Within PBEsol, rhombohedral ordered Mg₀.₂₅Cd₀.₇₅Se in No. 160 (in the unit cell of MgCd₃S₄) (remark: doubtful) is found to have a direction-averaged optical dielectric constant of 6.739 and a directionally averaged long-wavelength refractive index of 2.596.